Computed values

* hexagonal Ba2SrAu6 (space group #191): r2SCAN meta-GGA mean Bader basin volume (Ba) 25.7 Å³, mean Bader basin volume (Sr) 19.9 Å³, mean Bader basin volume (Au) 29.3 Å³
* monoclinic RbCoNpS3 (space group #11): r²SCAN+rVV10 mean Bader basin volume (Rb) 27.1 Å³, mean Bader basin volume (Co) 12.8 Å³, mean Bader basin volume (Np) 19.4 Å³, mean Bader basin volume (S) 30.1 Å³
* rhombohedral Na3PdGa3O8 (space group #166): r2SCAN meta-GGA mean Bader basin volume (Na) 7.9 Å³, mean Bader basin volume (Pd) 10.9 Å³, mean Bader basin volume (Ga) 7.2 Å³, mean Bader basin volume (O) 13.6 Å³
* SrRu2As2 (space group I4/mmm): r2SCAN meta-GGA mean Bader basin volume (Sr) 19.0 Å³, mean Bader basin volume (Ru) 18.6 Å³, mean Bader basin volume (As) 21.6 Å³
* Sr3PtIn3 (space group C2/m): r2SCAN meta-GGA mean Bader basin volume (Sr) 22.2 Å³, mean Bader basin volume (Pt) 33.2 Å³, mean Bader basin volume (In) 39.1 Å³
* tetragonal Zr2CuAs3 (space group #115): r2SCAN meta-GGA mean Bader basin volume (Zr) 13.7 Å³, mean Bader basin volume (Cu) 14.5 Å³, mean Bader basin volume (As) 23.0 Å³
* Ce6CdSi2S14 (space group P3): r2SCAN meta-GGA mean Bader basin volume (Ce) 20.0 Å³, mean Bader basin volume (Cd) 15.8 Å³, mean Bader basin volume (Si) 5.4 Å³, mean Bader basin volume (S) 27.4 Å³
* hexagonal Zr6NiTe2 (space group #189): r2SCAN meta-GGA mean Bader basin volume (Zr) 18.2 Å³, mean Bader basin volume (Ni) 21.5 Å³, mean Bader basin volume (Te) 30.2 Å³